Computed values

Crystal  Symmetry  Functional  Result
NbCo5  P-62m  GGA-PBEsol  single-crystal elastic constant C13 150.2 GPa; single-crystal elastic constant C33 453.3 GPa; single-crystal elastic constant C44 107.0 GPa; largest on-site spin moment 0.980 μB; νH 0.310; longitudinal wave speed cL in a polycrystal 6.333 km s⁻¹
PbS4Sc2  R-3m  rVV10  single-crystal elastic constant C13 20.42 GPa; single-crystal elastic constant C33 56.14 GPa; single-crystal elastic constant C44 11.04 GPa; νH 0.296
Ba3OS2  P-3m1  LDA  single-crystal elastic constant C13 43.07 GPa; single-crystal elastic constant C33 86.28 GPa; single-crystal elastic constant C44 38.96 GPa; νH 0.307; longitudinal wave speed cL in a polycrystal 4.249 km s⁻¹; transverse elastic wave velocity in the polycrystal 2.244 km s⁻¹
RhZn2Al  I-4m2  HSE  single-crystal elastic constant C13 92.50 GPa; single-crystal elastic constant C33 236.8 GPa; single-crystal elastic constant C44 84.00 GPa; νH 0.312
AgBa2I6Tl  R3  GGA-PBEsol  single-crystal elastic constant C13 16.21 GPa; single-crystal elastic constant C33 19.28 GPa; single-crystal elastic constant C44 5.23 GPa; νH 0.410; longitudinal wave speed cL in a polycrystal 2.132 km s⁻¹; transverse elastic wave velocity in the polycrystal 0.831 km s⁻¹
InAl4PAs4  R3m  GGA-PBEsol  single-crystal elastic constant C13 38.36 GPa; single-crystal elastic constant C33 138.1 GPa; single-crystal elastic constant C44 32.39 GPa; νH 0.277; empirical-model Hv 5.618 GPa; longitudinal wave speed cL in a polycrystal 5.530 km s⁻¹
Sr4SbBiO  I4mm  HSE  single-crystal elastic constant C13 20.77 GPa; single-crystal elastic constant C33 58.60 GPa; single-crystal elastic constant C44 24.89 GPa; νH 0.215; longitudinal wave speed cL in a polycrystal 3.776 km s⁻¹; transverse elastic wave velocity in the polycrystal 2.275 km s⁻¹
Ba2Cl6Sr  P-62m  GGA-PBEsol  single-crystal elastic constant C13 27.28 GPa; single-crystal elastic constant C33 57.56 GPa; single-crystal elastic constant C44 20.18 GPa; νH 0.307; longitudinal wave speed cL in a polycrystal 4.013 km s⁻¹; transverse elastic wave velocity in the polycrystal 2.119 km s⁻¹
ordered Cd0.25Zn0.75S0.25Te0.75  R3m  LDA  single-crystal elastic constant C13 38.23 GPa; single-crystal elastic constant C33 99.63 GPa; single-crystal elastic constant C44 21.13 GPa; νH 0.318; longitudinal wave speed cL in a polycrystal 3.961 km s⁻¹; transverse elastic wave velocity in the polycrystal 2.045 km s⁻¹
AuCu2In  P4/mmm  HSE  single-crystal elastic constant C13 104.4 GPa; single-crystal elastic constant C33 127.2 GPa; single-crystal elastic constant C44 66.46 GPa; νH 0.350; longitudinal wave speed cL in a polycrystal 3.775 km s⁻¹; transverse elastic wave velocity in the polycrystal 1.814 km s⁻¹
AlAuPd2  P4/mmm  GGA-PBEsol  single-crystal elastic constant C13 163.5 GPa; single-crystal elastic constant C33 212.3 GPa; single-crystal elastic constant C44 82.44 GPa; νH 0.366; longitudinal wave speed cL in a polycrystal 4.508 km s⁻¹; transverse elastic wave velocity in the polycrystal 2.070 km s⁻¹
AlPSe4  I-4  GGA-PBEsol  single-crystal elastic constant C13 21.14 GPa; single-crystal elastic constant C33 35.52 GPa; single-crystal elastic constant C44 23.73 GPa; νH 0.234; longitudinal wave speed cL in a polycrystal 3.140 km s⁻¹; transverse elastic wave velocity in the polycrystal 1.849 km s⁻¹
HgIO6Y  P312  GGA-PBEsol  single-crystal elastic constant C13 86.64 GPa; single-crystal elastic constant C33 150.4 GPa; single-crystal elastic constant C44 53.45 GPa; νH 0.345; longitudinal wave speed cL in a polycrystal 5.221 km s⁻¹; transverse elastic wave velocity in the polycrystal 2.537 km s⁻¹
RbS2Tl  P-6m2  GGA-PBEsol  single-crystal elastic constant C13 7.81 GPa; single-crystal elastic constant C33 25.29 GPa; single-crystal elastic constant C44 11.07 GPa; νH 0.322; longitudinal wave speed cL in a polycrystal 2.572 km s⁻¹; transverse elastic wave velocity in the polycrystal 1.318 km s⁻¹
CsH6IrPb  P3m1  GGA-PBEsol  single-crystal elastic constant C13 8.57 GPa; single-crystal elastic constant C33 26.98 GPa; single-crystal elastic constant C44 7.46 GPa; νH 0.277; longitudinal wave speed cL in a polycrystal 2.301 km s⁻¹; transverse elastic wave velocity in the polycrystal 1.279 km s⁻¹
C7GeSi6  R3m  GGA-PBEsol  single-crystal elastic constant C13 59.11 GPa; single-crystal elastic constant C33 529.2 GPa; single-crystal elastic constant C44 154.5 GPa; νH 0.174; empirical-model Hv 27.20 GPa; longitudinal wave speed cL in a polycrystal 11.18 km s⁻¹
PtRh2Ru  I-4m2  GGA-PBEsol  single-crystal elastic constant C13 221.1 GPa; single-crystal elastic constant C33 481.1 GPa; single-crystal elastic constant C44 219.6 GPa; direction-averaged Drude plasma frequency 7.657 eV; free-carrier plasma energy in the ab plane 7.985 eV; free-carrier plasma energy in the c direction 6.954 eV
ordered Zn0.2Mg0.8Se0.4Te0.6  I-4m2  GGA-PBEsol  single-crystal elastic constant C13 36.72 GPa; single-crystal elastic constant C33 53.58 GPa; single-crystal elastic constant C44 20.19 GPa; νH 0.345; longitudinal wave speed cL in a polycrystal 3.961 km s⁻¹; transverse elastic wave velocity in the polycrystal 1.927 km s⁻¹
GaInMgTe4  I-4  GGA-PBEsol  single-crystal elastic constant C13 21.51 GPa; single-crystal elastic constant C33 41.04 GPa; single-crystal elastic constant C44 20.63 GPa; νH 0.269; longitudinal wave speed cL in a polycrystal 3.028 km s⁻¹; transverse elastic wave velocity in the polycrystal 1.702 km s⁻¹
BaLa2ZnSe5  I4/mcm  GGA-PBEsol  single-crystal elastic constant C13 35.52 GPa; single-crystal elastic constant C33 95.01 GPa; single-crystal elastic constant C44 27.44 GPa; νH 0.281; longitudinal wave speed cL in a polycrystal 3.844 km s⁻¹; transverse elastic wave velocity in the polycrystal 2.122 km s⁻¹
F6IrSr  R-3  GGA-PBEsol  single-crystal elastic constant C13 4.05 GPa; single-crystal elastic constant C33 21.17 GPa; single-crystal elastic constant C44 13.76 GPa; largest on-site spin moment 0.558 μB; νH -0.114; longitudinal wave speed cL in a polycrystal 1.736 km s⁻¹
BeTe2Zn  P3m1  GGA-PBEsol  single-crystal elastic constant C13 26.89 GPa; single-crystal elastic constant C33 121.0 GPa; single-crystal elastic constant C44 24.91 GPa; νH 0.267; longitudinal wave speed cL in a polycrystal 4.151 km s⁻¹; transverse elastic wave velocity in the polycrystal 2.339 km s⁻¹
AgPd2Sc  P4/mmm  GGA-PBEsol  single-crystal elastic constant C13 125.0 GPa; single-crystal elastic constant C33 218.3 GPa; single-crystal elastic constant C44 75.11 GPa; direction-averaged Drude plasma frequency 2.530 eV; free-carrier plasma energy in the ab plane 2.610 eV; free-carrier plasma energy in the c direction 2.362 eV
F2RaSr  R-3m  HSE  single-crystal elastic constant C13 20.34 GPa; single-crystal elastic constant C33 56.15 GPa; single-crystal elastic constant C44 16.68 GPa; νH 0.299; longitudinal wave speed cL in a polycrystal 3.307 km s⁻¹; transverse elastic wave velocity in the polycrystal 1.771 km s⁻¹